Calculated properties

Experiment gives bulk ZnS (2H, P63mc) a band gap of 3.91 eV (2 K, gap at Gamma). According to HSE06@PBE, the (10-10) surface of wurtzite ZnS in P63mc (13.1 Å film) has a calculated Eg of 3.43 eV.

At the GGA-PBE level, the Ta(Zr) defect (site 1 of 2) in rhombohedral zirconium molybdenum carbide Zr4MoC5 in R-3m (1-in-12 replacement) shows a density of states within about 0.4 eV of the Fermi energy of 0.253 states/eV per atom.